Calculated properties

Crystal; System; Functional; Remark; C_Q (e²qQ/h) of ¹⁷O [MHz]
amorphous In-Ga-Zn oxide (In:Ga:Zn = 3:1:2); O atom (bonded to 2 In, 1 Ga and 1 Zn at 1.82 to 2.50 Å), defect-free, quenched sample 7; HSE06 on r2SCAN geometries; "such values missed their lab check; a learned potential made the glass"; -3.24